Simulation summary

- Cs3MnO3 (space group P1), Sr substituting for Cs (5-fold site), 1 in 12: HSE06 energy of substitution -0.70 eV
- KIrS₂ (space group R3̄m): MACE-MPA-0 (machine-learned potential) (remark: without LO-TO splitting) highest Γ-point phonon frequency 325 cm^-1
- B₃N₂P (space group C222), C-on-N substitution (CN) (site 3 of 3), on 1 of 8 sublattice sites: r²SCAN+D4 energy of substitution 2.31 eV
- Co2Pt (space group I41/amd), (001) surface, 16.4 Å film: GGA-PBEsol (remark: doubtful) spin polarisation in the vicinity of the Fermi level -70.30 %
- YAgSSe (space group P21): optPBE-vdW calculated direct band gap 1.056 eV
- MnFeAl (space group I4mm): PET-OMat-S (machine-learned potential) incompressibility 152 GPa
- hexagonal Ti₅Si₃, Co-on-Ti substitution (CoTi) (15-fold site), on 1 of 20 sublattice sites: GGA-PBEsol energy of substitution 1.53 eV
- HfTiNbN₃ (space group P3m1), (112̄0) surface plane, 7.7 Å thin film: HSEsol+SOC work function Φ 3.11 eV
- SrNiF6 (space group R-3m), (11-20) surface, 7.1 Å film: r²SCAN surface energy per unit area 0.27 J m⁻²
- As₂O₃, neutral O vacancy (VO) (site 1 of 3) in a sheet, 20-atom simulation cell: TASK calculated largest Eg near the Fermi energy 3.828 eV, calculated E_LUMO − E_HOMO 3.828 eV
- Sr2MgAu4In3 (space group C222), Cd substituting for Au (site 1 of 3), 1 in 12: r²SCAN+SOC (remark: doubtful: it includes the strain energy of another functional's geometry) energy of substitution 0.47 eV
- LaTl₅S₄ (space group P1̄): HSE06 calculated largest Eg near the Fermi energy 1.294 eV, calculated E_LUMO − E_HOMO 1.294 eV
- Zn₂SiO₅ (space group Imm2), Ga-on-Si substitution (GaSi), on 1 of 4 sublattice sites: GGA-PBEsol net μ_spin per cell 1 Bohr magnetons, highest spin moment of any atom 0.172 Bohr magnetons
- keatite (SiO₂), As-on-Si substitution (AsSi) (site 1 of 2), on 1 of 12 sublattice sites: HSE06 cell parameter a 7.398 angstrom, lattice parameter c 9.181 angstrom, ⟨d⟩ from the doped site to its 4 NNs 1.790 angstrom, volumetric strain based on volume per atom -1.781 %
- K2PbSeTe (space group P-1), Au substituting for Pb, 1 in 6: r²SCAN+rVV10 net μ_spin per cell 1 Bohr magnetons, highest spin moment of any atom 0.164 Bohr magnetons
- MgScRhZn (space group F4̄3m), Pt-on-Rh substitution (PtRh), on 1 of 8 sublattice sites: r²SCAN+SOC energy of substitution -0.92 eV
- NbW₆Mo (space group Cmmm), Hf-on-Nb substitution (HfNb), on 1 of 4 sublattice sites: r²SCAN cell parameter a 6.363 angstrom, b-axis lattice constant 9.020 angstrom, lattice parameter c 4.502 angstrom, ⟨d⟩ from the doped site to its 8 NNs 2.788 angstrom, volumetric strain based on volume per atom 0.390 %
- TaRh₂Zn (space group I4/mmm), (100) surface plane, 8.1 Å thin film: WC work function Φ 4.38 eV
- NaBi₃O₄Br₂ (space group Amm2), (110) surface plane, 5.9 Å thin film: HISS conduction band minimum below the vacuum level 2.32 eV
- CaBi₂RuO₆ (space group R3), Pb-on-Bi substitution (PbBi) (site 1 of 2), on 1 of 6 sublattice sites: r²SCAN (remark: doubtful: the reference from which the result counts may be unsound) energy of substitution -0.48 eV
- Mn₂SSe₂ (space group R3̄m), two-dimensional crystal, 2-layer: HSE06 net spin moment 1.60 μB per atom
- Rh4Ni5, (100) film, about 8 Å thick ({110} on the underlying cubic axes), with Fe for the outermost Ni: GGA-PBEsol calculated electronic band gap 0.00 eV
- CaCuP2 (space group Cmcm), (100) surface, 10.2 Å film: r²SCAN work function Φ 3.89 eV
- Sc₂BiSbTe₆ (space group Cm), neutral interstitial Sc (Scᵢ), 30-atom simulation cell, with respect to the elemental phases: rVV10 (remark: doubtful) energy of formation -1.23 eV